At the r2SCAN ΔSCF level, an In atom (neighbours O at 2.07, 2.08, 2.17, 2.23 and 2.24 Å; nearest metal Zn at 3.08 Å; 3.94 Å from the defect) at an O vacancy (charge +2; the missing O was bonded to 3 In and 1 Zn; nearest metals In at 2.0 Å, Zn at 2.3 Å, In at 2.4 Å, In at 2.7 Å and In at 3.5 Å) in amorphous In-Zn oxide (In:Zn = 1:3) (remark: not checked against measurements; a learned potential made the glass; includes a lasting rearrangement of the glass; without the cell's charged background, about 0.2 eV higher per unit of positive charge) shows an In 3d BE shift vs. mean In BE of the defect-free film of -0.03 eV.

At the r2SCAN ΔSCF on r2SCAN+rVV10 geometries level, an N atom (in C3H9NOZr; bonded to 2 C and Zr) of the adsorbed product of the step (O)2Zr(NEtMe)2* + H2O → (O)2Zr(NEtMe)(OH)* + HNEtMe (earlier: Zr(NEtMe)4 binds at O-H and loses NEtMe as HNEtMe, then the grafted group loses NEtMe as HNEtMe to another O-H) on hydroxylated monoclinic ZrO<sub>2</sub> (-111) facet with 4.5 μ-OH groups per nm² (0.75 nm⁻² coverage) (remark: not checked against measurements; the product may have lower forms) shows a ΔBE(N 1s) vs. N bonded to 2 C and Zr in Zr(NEtMe)4(g) of -0.45 eV, an initial-state part of the N 1s shift (relative to N bonded to 2 C and Zr in gaseous Zr(NEtMe)4) of 0.31 eV and a final-state (screening) part of the N 1s shift (relative to N bonded to 2 C and Zr in gaseous Zr(NEtMe)4) of -0.76 eV.

According to r2SCAN+rVV10, Zn3 cluster adsorbed on clean GaAs(110) (lowest-energy geometry found, no chemical reaction with the support) (remark: this method missed its lab check; may include a change of the surface itself) has a −E<sub>form</sub> per atom of the adsorbed cluster, relative to isolated adatoms (positive = stable) of 0.05 eV, a dissociation energy for loss of one atom as an isolated adatom of 0.27 eV, an energy per atom relative to the bulk metal of 0.61 eV and an E<sub>b</sub>/n relative to isolated gas-phase atoms (positive = bound) of 1.07 eV.

At the transition-state theory on r2SCAN+rVV10 level, one Ar atom on a free-standing trigonal prismatic (1H) WSe<sub>2</sub> monolayer with one top-plane Se atom removed (remark: not checked against measurements; bonds of the sheet break open; new bonds form within the sheet; rough, by a factor of ten or more; no tunnelling) shows a common logarithm of the passage rate in s⁻¹ through one opening from gas at 1 bar and 25 °C of -145.8, a log10 of the pre-exponential term of the membrane-crossing rate in s⁻¹ per pore, from feed gas at 1 bar and 25 °C of 5.5, a common logarithm of the passage rate in s⁻¹ through one opening from gas at 1 bar and 400 °C of -61.3 and a log10 of the pre-exponential term of the membrane-crossing rate in s⁻¹ per pore, from feed gas at 1 bar and 400 °C of 5.7.

According to LAK + defect scattering theory, a pair made of a Si monovacancy and O in an interstitial position in LaSi<sub>2</sub> (space group I4<sub>1</sub>/amd) (remark: not checked against measurements) has a Tr(Δρ<sub>0</sub>)/(3c) (c → 0) of 30.8 μΩ cm per at.%.

According to RPBE//rev-vdW-DF2, the reaction Mo((CH3)3CN)2(CH3NCH2)(N(CH3)2)* → Mo((CH3)3CN)2(N(CH3)2)* + CH3NCH2* on Si-terminated Mo5Si3(110) (remark: the barrier may be too low, as DFT didn't follow the whole path) has an intrinsic activation energy of the surface step, from the adsorbed reactant of 0.14 eV.

According to r2SCAN, an In atom (bonded to 5 O; to 6 O without the defect; 2.56 Å from the defect) at an O vacancy holding two H (charge 0; as two H on metals; the missing O was bonded to 4 In; nearest metals In at 2.1 Å, In at 2.2 Å, In at 2.4 Å, In at 2.6 Å and In at 3.8 Å) in amorphous In-Ga-Zn oxide (In:Ga:Zn = 3:1:1) (remark: not checked against measurements; a learned potential made the glass; the structure isn't a minimum in HSE06; with the core hole its sign may differ) has an In 1s BE shift (initial state only) vs. mean In BE of the defect-free film of 0.31 eV and an In 1s binding energy shift in the initial-state approximation, relative to the same atom without the defect of 0.37 eV.

At the r2SCAN level, a N-on-O substitution in ordered Hf<sub>0.5</sub>Zr<sub>0.5</sub>O<sub>2</sub> (space group Pc) (2Hf+2Zr-coordinated O site (mean 2.19 Å), net spin polarization 1 μB in the +4 charge state and 0 μB in the +3 charge state) (remark: it has rearranged away from the named sites; one charge is never the lowest (negative U); such barriers missed their lab check, and real ones can be far lower) shows a classical barrier to electron trapping by the defect in charge state +4, from configuration-coordinate curves of 1.70 eV.

According to r2SCAN on r2SCAN+rVV10 geometries, a surface Hf atom (bonded to 6 O and H, and to C of the adsorbate; 1.8 Å below the adsorbate-free surface's top heavy atom) beside intact adsorbed AlHMe2 on hydroxylated monoclinic HfO<sub>2</sub>(-111) surface (2.3 terminal OH/nm², 2.3 bridging OH/nm²) (0.76 nm⁻² coverage) (remark: a bond of the surface opens) has a ground-state partial charge on Hf from Bader analysis of 2.63 e and an atoms-in-molecules (AIM) charge on Hf with the core vacancy present and its charge counted of 2.76 e.

At the optB88-vdW//rev-vdW-DF2 level, the reaction AlH3(N(CH3)3)* → AlH3* + N(CH3)3* on Al-terminated γ-TiAl(110) precovered with 8.8 Cl per nm² (in-plane cell area 1.37 nm²) (remark: the same calculation in rev-vdW-DF2 missed its lab check on clean surfaces' barriers; the layer has a lower arrangement that the search missed; the surface itself rearranges; counts from the reactant's rearranged layer; the search may have missed a lower arrangement of the layer; may include a further rebuilding of the surface; the layer is metastable; only an estimate, as no saddle converged) shows a TS energy vs. gas-phase reactant of -0.89 eV and a transition-state destabilization relative to the clean surface, both energies referenced to the gas (positive = less stable) of -0.04 eV.

At the r2SCAN level, a Zn atom (bonded to 3 O; 2.56 Å from the defect) at interstitial H (charge -1; as a hydroxyl; nearest metals Ga at 2.4 Å, Zn at 2.4 Å, Zn at 2.5 Å, Zn at 2.6 Å and Zn at 2.7 Å) in amorphous Ga-Zn-O with Ga:Zn = 1:2 (remark: such values missed their lab check; a learned potential made the glass; metals trap two of the electrons, and in HSE06 such forms are almost never as stable as charge +1) shows a zinc-67 quadrupolar coupling C_Q of -12.6 MHz and an EFG tensor asymmetry of 0.44.

At the r2SCAN level, W substituting for Sc at the coincidence interface of Al3Sc(111) with N-terminated WC-type TaN(0001) (one solute atom per 0.87 nm², matched at 1:4 surface cells, rotated by 0°, TaN strained by -1.6% and -1.6%) (remark: not checked against measurements; an idealized interface, with no sites tried inside the TaN) shows a segregation energy at the most stable site, relative to a substitutional site in bulk Al<sub>3</sub>Sc (negative = favorable segregation) of -0.43 eV.

According to DD-PBE0 on HSE06 geometries, a pair made of a Zr-on-Al substitution and a F-on-O substitution in alpha-Al<sub>2</sub>O<sub>3</sub> (space group R-3c) (charge +1, spin 1/2, about C1 symmetry, nucleus: Zr with 5 O at 1.99 to 2.16 Å and 1 F at 2.12 Å, part of the defect and with the most spin) (remark: hardly checked against measurements for such a metal; the orbital term is left out, and may be large; the isotropic part lacks core polarization) has a ⁹¹Zr dipolar hyperfine term T (A∥ = a<sub>iso</sub> + 2T) of 25.4 MHz.

According to HSE06 on r2SCAN+rVV10 geometries, Sb-doped 2H-MoSe<sub>2</sub> (P63/mmc) with 2.08% of Se sites substituted (6.7×10²⁰ cm⁻³) (layered bulk, neutral dopants in a periodic supercell, undoped r2SCAN+rVV10 lattice parameters, without SOC) (remark: this method missed its lab check; the sampled k-points may miss some valleys) has a m*<sub>opt</sub> (undoped host + jellium, same hole concentration) of 0.884 m0 and an unscreened ħω_p (undoped host, same hole concentration in jellium) of 1.02 eV.

According to r2SCAN, an O atom (bonded to 1 In, 1 Ga and 1 Zn; 3.24 Å from the defect) at an O vacancy holding two H (charge +2; as one H on metal and a hydroxyl; the missing O was bonded to 1 In, 1 Ga and 2 Zn; nearest metals Ga at 1.9 Å, Zn at 2.0 Å, In at 2.6 Å, Ga at 3.3 Å and Zn at 3.5 Å) in amorphous multicomponent oxide with In, Ga and Zn cations in a mole ratio of 1:1:4 (remark: such values missed their lab check; a learned potential made the glass; the structure isn't a minimum in HSE06) has an oxygen-17 quadrupolar coupling C_Q of 4.94 MHz and an EFG tensor asymmetry of 0.52.

At the rev-vdW-DF2 level, an ordered monolayer of the thiol C6H6S (R-SH → RS* + ½ H2, R = phenyl) on bare CoSi2(111), ending in a Si-Co-Si trilayer (3.28 molecules/nm², 2 per cell) (remark: this kind of calculation missed its lab check; such tilts were far too large) shows an average angle between the molecular tails and the surface normal of 48.5 °.

According to HSE06, a pair made of a N monovacancy and a Sc-on-Ga substitution in wurtzite GaN (charge +2, spin 1/2, about Cs symmetry, nucleus: Ga with 3 N at 1.88 to 1.89 Å, 3.35 Å from the atom with the most spin) has a ⁶⁹Ga quadrupolar coupling constant C<sub>Q</sub> of 92.0 MHz, an asymmetry parameter of the electric-field-gradient (EFG) tensor of 0.06, a N↑ − N↓ in the atom's Voronoi cell of 0.120 electrons, a N<sub>s</sub>↑ − N<sub>s</sub>↓ in the atom's PAW sphere of -0.001 electrons, a N<sub>p</sub>↑ − N<sub>p</sub>↓ in the atom's PAW sphere of 0.024 electrons and a d-projected spin magnetization within the atom's PAW sphere of 0.008 electrons.

At the r2SCAN+rVV10//rev-vdW-DF2 level, the step (CH<sub>3</sub>)<sub>3</sub>CNH<sub>2</sub>* → CH<sub>3</sub>C(CH<sub>2</sub>)(CH<sub>3</sub>)NH<sub>2</sub>* + H* on p-cymene-precovered Ru(0001) (0.6 p-cymene/nm²) (1.59 nm² cell, cymene: p-cymene) (remark: the same calculation in rev-vdW-DF2 missed its lab check on clean surfaces' barriers; the clean surface's cell may differ in width) shows a transition-state destabilization relative to the clean surface, both energies referenced to the gas (positive = less stable) of 0.31 eV.

At the HSE06 level, interstitial hydrogen near the SiO<sub>2</sub>-on-Si<sub>0.5</sub>Ge<sub>0.5</sub>(001) interface, Si<sub>0.5</sub>Ge<sub>0.5</sub> strained to Si (1.1 Å deep in the amorphous SiO<sub>2</sub> measured from interface #2, number of Si bonds 2 for charge +1 e and 1 for charge -1 e) (remark: one site in one model; its rebonding leaves an atom further out short of a bond; its depth differs with its charge; this method missed its lab check; includes rebonding) shows an optical (vertical) defect level for charge 0 → +1, referenced to the valence band edge of Si<sub>0.5</sub>Ge<sub>0.5</sub> of -0.15 eV, a Franck-Condon relaxation energy in charge state +1 after the vertical transition from 0 of 0.32 eV and a mass-weighted atomic displacement on charge capture or emission, ΔQ (+1/0) of 7.0 amu^½ Å.

At the rev-vdW-DF2 level, the band of the antisymmetric N-H stretch of hydrogen-bonded NH2 bonded to Ru and Si (one mode per cell) at the reacting site after the step Ru(dmbd)(CO)3 → Ru(dmbd)(CO)2* + CO (dmbd = 2,3-dimethylbutadiene) on β-Si<sub>3</sub>N<sub>4</sub>(0001) covered with NH<sub>2</sub> (6.0 nm⁻²) and NH (6.0 nm⁻²) (in-plane cell area of 1.5 nm²) (remark: such values missed their lab check in r2SCAN+rVV10; the product may have lower forms) shows a harmonic normal-mode frequency of 3370 cm-1.

At the r2SCAN level, a Ga atom (bonded to 5 O; 3.52 Å from the defect) at an O vacancy holding one H (charge -1; as H on metal; the missing O was bonded to 1 In and 2 Zn; nearest metals Zn at 1.7 Å, Zn at 1.9 Å, In at 2.3 Å, Ga at 3.3 Å and Ga at 3.7 Å) in amorphous multicomponent oxide with In, Ga and Zn cations in a mole ratio of 1:2:1 (remark: not checked against measurements; a learned potential made the glass; metals trap two of the electrons, and in HSE06 such forms are almost never as stable as charge +1; without the cell's charged background, about 0.2 eV higher per unit of positive charge; with the core hole its sign may differ) shows a Ga 1s BE shift (initial state only) vs. mean Ga BE of the defect-free film of -0.07 eV and a Ga 1s binding energy shift in the initial-state approximation, relative to the same atom without the defect of 0.31 eV.

According to r2SCAN+rVV10, the (10-10)-oriented 180° domain wall in Al<sub>0.741</sub>Zn<sub>0.130</sub>Ti<sub>0.130</sub>N with the wurtzite structure (IDB* zigzag wall, one random alloy configuration, 216-site supercell) has a mean bond distance around Al atoms in the domain interior of 1.894 Å, a mean bond distance around Zn atoms in the domain interior of 2.026 Å, a mean bond distance around Ti atoms in the domain interior of 1.927 Å, a ⟨d(Al)⟩ at the DW of 1.889 Å, a ⟨d(Zn)⟩ at the DW of 2.036 Å and a ⟨d(Ti)⟩ at the DW of 1.925 Å.

According to HSE06 + transition-state theory with r2SCAN prefactors, hydrogen interstitial defect in amorphous In-Ga-Zn oxide of metal composition In:Ga:Zn = 1:3:6 (154-atom supercell, sample 8) (remark: a learned potential made the glass; the activation energy is too high, to judge by measurements) has a log₁₀(D₀ / cm² s⁻¹) for charge state +1, 100–400 °C of -0.9.

At the r2SCAN level, Mg solute at the Σ19(331)[1-10] STGB in fcc Al (solute in place of Al, solute density per area 1.15 nm⁻²) shows a minimum Mg-Al distance of 2.87 Å and a dilation normal to the GB plane relative to the clean GB of 0.06 Å.

At the rev-vdW-DF2 level, solid Os(C9H5F3N3)2(CO)2 (C9H5F3N3 has SMILES FC(F)(F)c1cc(-c2ccccn2)[n-]n1) (molecular crystal, SG P2/c, 4 f.u./primitive cell, disordered structure treated as ordered) (remark: this method missed its lab check on differences between like compounds; this functional's sublimation energies depend on the pseudopotentials) shows an electronic sublimation energy (no vibrational corrections) of 157.7 kJ mol⁻¹, an enthalpy of sublimation at 298 K of 152.9 kJ mol⁻¹, a ΔE (crystal → unrelaxed gas-phase molecules) of 179.9 kJ mol⁻¹ and a conformational energy change from the in-crystal to the relaxed gas-phase geometry of -22.1 kJ mol⁻¹.

At the DD-PBE0 on HSE06 geometries level, a pair made of N on a lattice site and Mg on a lattice site in diamond (C) (charge 0, spin 1/2, about Cs symmetry, nucleus: C with 3 C at 1.48 to 1.49 Å and 1 Mg at 1.84 Å, 3.0 Å from the atom with the most spin, mean of 2 alike) shows an isotropic HFCC for ¹³C of 14.2 MHz, a ¹³C anisotropic hyperfine parameter b (A∥ = a + 2b) of 10.7 MHz and a N↑ − N↓ in the atom's Voronoi cell of 0.084 electrons.

At the PBE0-D3(BJ)/SMD//B3LYP-D4 level, Si-Si bond cleavage in SiF<sub>3</sub>-Si(OH)<sub>3</sub> (a cluster model of silicon) by F⁻ in aqueous solution (plus 3 explicit H2O, etchant conc. 1 M, proceeding associatively) (remark: this method missed its lab check) shows a ΔG‡ at 25 °C (maximum rise in G from the reactants or any prior minimum) of 107.8 kJ mol⁻¹ and a log10 of the pseudo-first-order Eyring rate constant per bond in s⁻¹ at 25 °C and 1 mol/L etchant of -6.1.

At the rev-vdW-DF2//r2SCAN+rVV10 level, the reaction B(C2H5)3(g) + H* → B(C2H5)2* + C2H6(g) (exchange with a surface group; the molecule's C atom bonds to the surface group's H atom, and the rest of the molecule stays on the surface) at a surface In atom on H-covered InN(0001) (H on three top atoms in four, 1.30 nm² cell) (remark: not checked against measurements) shows an adsorption energy before reaction (negative if bound) of -0.59 eV, a net reaction energy including product desorption, from separated reactants to separated products of -0.24 eV, a reaction energy excluding product desorption (separated reactants to adsorbed products) of -0.40 eV and a desorption energy of the volatile product of 0.17 eV.

At the r2SCAN level, an O atom (neighbours Ga at 1.83 Å (which has 4 O), Ga at 1.86 Å (3 O), Ga at 1.89 Å (4 O); 4.01 Å from the defect) at an O vacancy holding one H (charge 0; as H on metal; the missing O was bonded to 1 In, 1 Ga and 1 Zn; nearest metals Zn at 2.3 Å, Ga at 2.4 Å, In at 2.6 Å, Ga at 2.9 Å and Zn at 3.1 Å) in amorphous multicomponent oxide with In, Ga and Zn cations in a mole ratio of 1:4:1 (remark: a learned potential made the glass; this form is never the stable one in HSE06) shows a N<sub>s</sub>↑ − N<sub>s</sub>↓ in the atom's PAW sphere of 0.007 electrons and a n<sub>p</sub>↑ − n<sub>p</sub>↓ within the atomic PAW sphere of 0.065 electrons.

According to ωB97M-V/SMD//B3LYP-D4, the oxidative attack of aqueous H<sub>2</sub>O<sub>2</sub>, accompanied by the H<sub>3</sub>O⁺ ion, on the Ga–P bond of the Ga(OH)<sub>2</sub>(H<sub>2</sub>O)-PH<sub>2</sub> cluster representing GaP (3 extra explicit H2O, preassociated etchant at 1 mol/L, multistep oxidation) (remark: this method missed its lab check; includes the metal's uptake of water; the metal may hold too few waters) has an electronic energy of the first transition state relative to the separated reactants (3 H transfers) of -26.9 kJ/mol, an electronic energy of the first intermediate relative to the separated reactants (with the bond whole and no new group other than water on the metal) of -81.3 kJ/mol, an electronic energy of the second transition state relative to the separated reactants (Ga-O forms and 2 H transfers) of -23.3 kJ/mol and an electronic energy ΔE of intermediate 2 measured from the isolated reactants, with the bond retained and a new non-aqua ligand on the metal of -83.2 kJ mol⁻¹.

According to r2SCAN+rVV10, the band of the O-H stretch of OH bonded to Hf (one mode per cell) at the reacting site after the step Hf-O-H* + Zr(NMe2)4 → Hf-O-Zr(NMe2)3* + HNMe2 (earlier: HfCl4 binds at O-H and loses Cl as HCl, then H2O replaces the grafted group's Cl with OH, releasing HCl (three times)) on α-cristobalite SiO2(101) with 4.9 single silanols per nm² (1.6 nm² cell) (remark: not checked against measurements; the product may have lower forms) has a surface-normal component of the infrared intensity per cell of 13 km/mol.

At the HSE06 ΔSCF level, a Hf atom (bonded to 5 O at 1.99 to 2.15 Å; 2.0 Å from the defect's centre; 0.6 Å into the amorphous HfO2 from the interface) at an O vacancy (charge 0; 2.0 Å into the amorphous HfO2 from the interface) in a stack of amorphous HfO2 on amorphous InGa3Zn2O8 (remark: atoms' shifts narrowly missed their lab check; one small model of the interface; this charge may be bound only by the small cell; the frozen core made Hf's shifts 21% too large in test molecules) shows a ΔE<sub>B</sub>(Hf 4f) relative to the same atom in the defect-free system of -0.89 eV.